{"formula": "chlorinated monoclinic HfO2(-111), with 2.3 terminal Cl and 6.9 bridging Cl per nm²", "case": "recoil ejection of Cl from the surface, kick along the outward normal to the Cl atom, which has 3 Cl-Hf bonds to the surface and lies 0.47 Å below the highest atom, 1.31 nm² cell at 0 K", "xc": "r2SCAN molecular dynamics", "remark": "not checked against measurements; the fragment may still share charge with the slab where its flight was stopped; from the kinematics of one elastic head-on hit from behind, so not a sputtering threshold", "minimum He ion energy needed to transfer the threshold recoil energy [eV]": 16.0, "minimum Ne ion energy needed to transfer the threshold recoil energy [eV]": 6.32, "minimum Ar ion energy needed to transfer the threshold recoil energy [eV]": 5.86, "minimum Kr ion energy needed to transfer the threshold recoil energy [eV]": 6.99, "minimum Xe ion energy needed to transfer the threshold recoil energy [eV]": 8.72, "minimum electron kinetic energy needed to reach the recoil threshold [keV]": 87.0}
{"formula": "clean Cu(111) + 1.5 H/nm²", "case": "recoil ejection of Cu from the surface, surface-normal outward recoil, Cu with 9 Cu-Cu / 1 Cu-H bonds to the surface, 0.96 Å below the topmost atom, lateral cell 0.66 nm², 0 K", "xc": "r2SCAN molecular dynamics", "remark": "this method missed its lab check on differences between elements' cohesive energies; it passes close to another atom; from the kinematics of one elastic head-on hit from behind, so not a sputtering threshold", "minimum He ion energy needed to transfer the threshold recoil energy [eV]": 21.2, "minimum Ne ion energy needed to transfer the threshold recoil energy [eV]": 6.46, "minimum Ar ion energy needed to transfer the threshold recoil energy [eV]": 4.98, "minimum Kr ion energy needed to transfer the threshold recoil energy [eV]": 4.82, "minimum Xe ion energy needed to transfer the threshold recoil energy [eV]": 5.37, "minimum electron kinetic energy needed to reach the recoil threshold [keV]": 122}